Simulation summary

r²SCAN gives C solute at the Σ9 (114)[1-10] STGB in fcc Cu (interstitially segregated, 3.69 solute atoms per square nanometre) (remark: a lower structure may exist; the solute changed the boundary's structure) a minimum C-Cu distance of 2.03 Å, a minimum C–C separation of 2.53 Å, a QTAIM (Bader) atomic charge of the C solute of -0.94 e and an expansion normal to the boundary relative to the clean boundary of 0.35 Å.